Calculated properties

| Formula | Space group | Functional | Remark | Formation energy [eV per atom] |
|---|---|---|---|---|
| In5Ga3Sb8 | R3m | DFT-PBEsol | - | -0.1 |
| monoclinic Sc2Na2S3Te | C2 | DFT-r2SCAN | doubtful: it relaxed to a cell whose proportions differ from the given one's by over 8% | -1.7 |
| monoclinic ScCrCu2O4 | C2/m | AM05 | doubtful: it includes the strain energy of another functional's geometry | -1.9 |
| rhombohedral Ga2Mg6CaSr3 | R3m | DFT-PBEsol | - | -0.2 |
| tetragonal SnCd3SeTe3 | P4/mmm | DFT-HSE06 | - | -0.4 |
| hexagonal Nb5TaN6 | P-6m2 | DFT-PBEsol | - | -1.3 |
| tetragonal Al8CoTi2 | P4/mmm | DFT-r2SCAN | - | -0.4 |
| orthorhombic PdCs2O2 | Cmc21 | DFT-HSE06 | - | -0.9 |